HSE06, of the electrons alone, at long wavelengths run on Ca2 O7 Sb2 [Imma, no. 74] finished: refractive index anisotropy (Δn) = 0.018, refractive index = 1.864
r²SCAN run on PrNi₂Ga₃ intermetallic [Cmcm, no. 63] finished: bulk modulus B = 114 GPa
r2SCAN+rVV10 run on MgZnTi2O6 [R3], (10-17) surface finished: surface energy σ = 1.27 J/m^2
r2SCAN+rVV10 run on scheelite-type SrWO₄ finished: hole polaron level above the VBM = 1.69 eV, self-trapping energy of the hole polaron = 0.518 eV
r²SCAN run on La12HfNi23Rh36 [P-6m2] finished: total magnetic moment per atom = 0.00 μB per atom
r²SCAN run on zirconium telluride ZrTe₅ [Cmcm, no. 63] finished: average volume per atom = 35.8 Å3/atom
HSE run on Al1 B1 O4 Sn1 [Pnma, no. 62] finished: average volume per atom = 11.4 Å3/atom
r2SCAN+rVV10 run on In2BiTe [R-3m] finished: average volume per atom = 29.9 Å3/atom
r²SCAN run on titanium vanadium carbide TiV₂C₃ [Immm, no. 71], (010) facet finished: surface energy σ = 1.48 J/m^2
r²SCAN run on Ti₂MnOs intermetallic [Fm-3m, no. 225] finished: lowest energy change on exchanging the positions of two dissimilar atoms = 0.00 eV
r²SCAN run on antifluorite Mg₂Si (remark: no self-trapped carrier was found) finished: self-trapping energy of the hole polaron = 0.00 eV
r2SCAN with spin-orbit coupling run on CuAlTeS [Cc] finished: r2SCAN spin splitting at the valence band maximum = 0.000 meV, linear-in-k spin-splitting parameter of the valence band edge from r²SCAN = 0.19 eV Å, Rashba contribution to the spin texture at the valence band edge (r2SCAN) = 55 %, proportion of spin along one axis at the top of the valence band (r2SCAN meta-GGA) = 61 %, r2SCAN overall share of valence-band-edge spins along a single axis = 61 %
r2SCAN+rVV10, against HSE06's band edges run on As1 Ba2 I1 S3 [Pnma, no. 62], vacancy on the Ba sublattice finished: donor transition level below the conduction band minimum = 2.70 eV, acceptor level above the VBM = 0.71 eV, depth ΔE of the deepest defect level from the closer of Ec and Ev = 1.00 eV
the study of a defect in HSE06 (with r2SCAN's lattice and size correction) run on sodium erbium vanadium oxide Na₃ErV₂O₈ [P2₁/c, no. 14], Sr atom occupying a Na lattice site (remark: 4f levels left out) finished: HSE06 donor charge transition level below the conduction band minimum = 1.23 eV, HSE06 energy separation between the deepest defect level and the nearest band edge = 1.23 eV
r2SCAN+rVV10 run on HfSn15H64 [P1], (10-1) surface finished: surface energy σ = 0.07 J/m^2
RPBE run on Y2Nb2C3 [C2/m], (31-1) surface finished: O adsorption energy (RPBE) = -2.552 eV